Calculated properties

Within transition-state theory on ωB97M-V//r2SCAN+rVV10, the reaction Ru(tmm)(CO)3 → Ru(tmm)(CO)2* + CO (Ru(tmm)(CO)3 = tricarbonyl(trimethylenemethane)ruthenium) at a full inhibitor layer of aniline (bound by aniline → aniline*; 3.3 per nm²), less one molecule per cell, on HfO2 (amorphous, 6.7 surface F per nm²) (supercell area 1.19 nm², p_gas = 10 Pa) (remark: not checked against measurements; one patch of a glass that a learned potential made; the slab has a lower form; with estimated vibrations) is found to have a log10 of the net rate per site in s⁻¹, ignoring competing reactions (150 °C) of -13.8, a log10 of the net rate per site in s⁻¹, ignoring competing reactions (250 °C) of -11.4 and a log10 of the net rate per site in s⁻¹, ignoring competing reactions (350 °C) of -9.7.
Within transition-state theory on r2SCAN+rVV10, the reaction Hf(NMe2)4 → C8H23HfN4* + H* (by C-H scission; Hf(NMe2)4 = tetrakis(dimethylamido)hafnium) at a full inhibitor layer of butyltrihydroxysilane (bound by Si(nBu)(OH)3 → SiC4H11O3* + ½ H2; 5.1 per nm²), less one molecule per cell, on clean Ru(0001) (supercell area 1.57 nm², p_gas = 10 Pa) (remark: not checked against measurements; from a constrained structure, not a true saddle; the final products' energy is unknown; the reference layer relaxed to a lower form; with estimated vibrations) is found to have a log10 of the net rate per site in s⁻¹, ignoring competing reactions (150 °C) of -24.7, a log10 of the net rate per site in s⁻¹, ignoring competing reactions (250 °C) of -21.3 and a log10 of the net rate per site in s⁻¹, ignoring competing reactions (350 °C) of -18.9.